LaAlSn (P-6m2)
functional: r2SCAN meta-GGA
unscreened plasma energy of free electrons: 1.90 eV
least unscreened plasma energy over polarisations: 1.68 eV
lowest plasmon: 12.95 eV
plasmonic quality −ε1/ε2 at 633 nm: 0.13
sunlight absorbed by an opaque piece: 44 %
daylight through a 10 nm film: 33 %

Sr4Al5 (P63/mmc)
functional: r2SCAN meta-GGA
unscreened plasma energy of free electrons: 2.34 eV
least unscreened plasma energy over polarisations: 2.26 eV
lowest plasmon: 11.12 eV
plasmonic quality −ε1/ε2 at 633 nm: 0.02
sunlight absorbed by an opaque piece: 45 %
daylight through a 10 nm film: 26 %